{"compound": "bare W(110)", "system": "surface W atom (bonded to H and 10 W; level with the adsorbate-free surface's top heavy atom; one of 7 alike) beside the adsorbed product of the step SiH2* → SiH* + H* (earlier: SiH4 dissociates at its bond to H, then the fragment gives H to the face), coverage 0.88 per nm²", "method": "r2SCAN ΔSCF on r2SCAN+rVV10 geometries", "remark": "its lab check passed, but had no case like this; the product may have lower forms", "W 4f7/2 BE (vs. EF, one-point calibration to experiment) [eV]": 31.21, "XPS chemical shift of W 4f7/2 from the substrate component [eV]": -0.18, "ΔBE_initial(W 4f7/2) vs. substrate peak [eV]": 0.01, "final-state contribution to the W 4f7/2 core-level shift relative to the substrate peak [eV]": -0.19}